DFT results

* Ba3O9Ta2Zn(0001) surface (P-3m1), terminated by a half layer of Zn, with Ba beneath, from the bulk band edges: r²SCAN electron affinity 0.64 eV
* Mg2Ni3O8(001) surface (C2/m), Mg-terminated, with 2 O beneath, from the bulk band edges: r2SCAN+U electron affinity 5.23 eV